Calculated properties

* W substituting for Al at the Σ3 (112)[1-10] symmetric tilt grain boundary of L1₂ Al3Sc, 0.61 solute atoms per nm²: RPBE (remark: not checked against measurements) segregation energy from the same sort of site in bulk Al3Sc (negative if bound) (most stable site) -0.45 eV